YZn(PO4)(SO4) (I-4m2) was studied in r2SCAN, where its density equals 4.19 g/cm³, its energy above competing phases equals 82 meV/atom and its cohesive energy equals 5.24 eV/atom.
La7Cu8GaO16 (P-1) was studied in r2SCANh, where its calculated least direct gap equals 3.08 eV, its density equals 5.51 g/cm³ and its energy above competing phases equals 64 meV/atom.
Within r2SCAN+rVV10, NaLa4Co2Zn2B2 (I4/mmm) is found to have a bulk modulus of 39 GPa.
Within HSE06, Cs2Ge2SiO7 (Cc) is found to have a calculated least direct gap of 4.91 eV.
Within r2SCAN, Zr36Ni11PbN12 (Pmm2) is found to have a volume of 16.4 Å³ per atom.
RbYSe2 (R-3m) was studied in the study of doping limits (r2SCAN, against HSE06's band edges), where its p-type doping limit above the valence-band top equals -0.31 eV and its n-type doping limit below the conduction-band bottom equals -0.84 eV.
Within r2SCAN, Zr4Co7Ga (Amm2) (remark: the magnetic order is undecided) is found to have a net moment of 0.00 μB per atom.
Within r2SCAN, TaRuTe4 (Pmn21) is found to have a shear modulus of 13 GPa and a Young's modulus of 34 GPa.
The (0001) surface of RaAcS2 (R-3m) was studied in PBEsol, where its surface energy equals 0.76 J/m².
magnesium tetraboride (C2/m) was studied in HSE06, where its calculated band gap equals 0.00 eV.
The (101) surface of KAcSiO4 (Pnma) was studied in r2SCAN, where its surface energy equals 0.85 J/m².
Li2La5Y3Si6O24(O2) (P3) was studied in r2SCAN, where its volume equals 12.8 Å³ per atom.
The (0001) surface of AgPt2Se3 (P-3m1) was studied in r2SCAN+rVV10, where its ionization potential equals 5.12 eV.
Within r2SCAN+rVV10, BaMg3GeBiI (P-3m1) is found to have a bulk modulus of 27 GPa.
Within G0W0 with spin-orbit coupling, Sr4SiTeSe (Pnma) is found to have a calculated band gap of 1.13 eV.
Within r2SCAN, AgCu2NbSe4 (P-42m) is found to have a density of 5.39 g/cm³, an energy above competing phases of -9 meV/atom and a cohesive energy of 3.98 eV/atom.
BaAu2SnS4 (C2221) (elements: metals) was studied in r2SCAN, where its energy of the cheapest swap of two unlike atoms equals 1.80 eV.
Within r2SCAN+rVV10, LiTlBa2Mg4W2O8(PO4)4 (C2/m) is found to have a bulk modulus of 68 GPa.
Within r2SCAN, Ag2TiNb2O6F4 (Pc) is found to have a net moment of 0.00 μB per atom.
La2CuNbO6 (P21/c) was studied in HSE06, where its calculated band gap equals 2.74 eV.
Ti4GaGe3Sb3Te (P-4m2) was studied in PBEsol, where its bulk modulus equals 105 GPa.
Within G0W0 with spin-orbit coupling, Ba2Mg2As2S (R-3m) is found to have a calculated band gap of 2.18 eV.
Within r2SCAN, Ir3Si7 (Im-3m) is found to have a mean surface energy of the equilibrium shape of 1.42 J/m², a flatness of the equilibrium shape of 1, an elongation of the equilibrium shape of 1, a sphericity of the equilibrium shape of 0.95 and a formation energy of a 5 nm particle of -0.308 eV per atom.
RbKCuTaSe4 (F222) was studied in r2SCAN+rVV10, where its shear modulus equals 10 GPa and its Young's modulus equals 26 GPa.